DFT results

Within G0W0 with spin-orbit coupling, monoclinic Sr2TaN3 (space group C2/c, No. 15) is found to have a computed electronic band gap of 3.8 eV.
monoclinic As4Se4 (space group P2_1/c, No. 14) was studied in DD-RSH-CAM with spin-orbit coupling, where its computed electronic band gap equals 2.0 eV. Experimentally, As4Se4 (amorphous) has an optical gap of 1.55 eV (298 K, photon energy where absorption coefficient is about 8 cm-1, optical transmission).